First-principles data

Ge2SiN4 (I-42d), -1% uniaxial strain along [001] by GGA-PBEsol → onset of the high-absorption region (α ≥ 10/μm) 4.415 eV, R at 589 nm 17.46 %, 589 nm refractive index 2.436, extinction coefficient k at 589 nm 0.000, 193 nm refractive index 2.870, extinction coefficient k at 193 nm 1.079
MoPt2-type Pt2V by GGA-PBEsol → bulk modulus 279 GPa
Rb3SbO4 (Imm2, orthorhombic) by SevenNet-l3i5+D3(BJ) (machine-learned potential) (remark: without LO-TO splitting) → top zone-centre optical mode 729 cm-1
CoV3 (Pm-3n, cubic), -3% uniaxial strain parallel to [001] by r²SCAN → atomic volume 12.1 A^3/atom
M-carbon (C) by r²SCAN+rVV10 → computed direct gap Eg,dir 4.547 eV; vs experimental value: C (diamond, Fd-3m): smallest direct gap 7.12 eV (natural diamond, onset of direct absorption, optical absorption)
Ga2Mn5Ge (I-4m2, tetragonal), +2% isotropic strain within the (001) plane by GGA-PBEsol (remark: not the ground state; doubtful: the cells may be in different spin or electronic states, so their differences needn't come from the stated change) → density of states within about 0.4 eV of the Fermi energy 0.683 states/eV per atom, largest local spin magnetic moment μ_spin 2.842 Bohr magnetons, strain energy -93.52 meV atom⁻¹, average in-plane normal stress (+ tensile, − compressive) 2.284 GPa
SnFe6Si (P4/mmm, tetragonal), uniaxial [110] strain of +3.6%, laterally clamped by GGA-PBEsol → magnetic moment per atom 1.45 μ_B/atom
AgZrSc4 (P4/mmm, tetragonal) by MS1 → density of states within about 0.2 eV of the Fermi energy 1.317 states/eV per atom
WOS (P4/nmm, tetragonal) by HSE → density of states within about 0.2 eV of the Fermi energy 0.285 states/eV per atom
WBi2O6 (Aea2, orthorhombic), -4.5% isotropic strain within the (001) plane by PET-OMat-S (machine-learned potential) → strain energy 37.46 meV atom⁻¹, average in-plane normal stress (+ tensile, − compressive) -9.772 GPa
Sn3SiS4Se4 (P2/m, monoclinic) by HLE17 → conduction-band effective mass 0.49 m₀
GdNiGe (P63/mmc) by GGA-PBEsol → enthalpy of formation -0.78 eV per atom